Calculated properties

optB88-vdW run on CaSe (calcium monoselenide) (space group P6_3/mmc) finished: bulk modulus K = 50 GPa; vs experiment: CaSe (NaCl type, Fm-3m): bulk modulus = 49 GPa (mean cation polyhedral modulus, equals crystal's by symmetry)
MACE-MPA-0 (machine-learned potential) run on Pt2RhFe3 (space group P3m1) finished: bulk modulus K = 173 GPa
PET-OMat-S (machine-learned potential) run on Sn4Co2Ag (space group R-3m) finished: bulk modulus K = 81 GPa
DFT-LDA run on Li2NbVS4 (space group P-6m2) finished: bulk modulus K = 94 GPa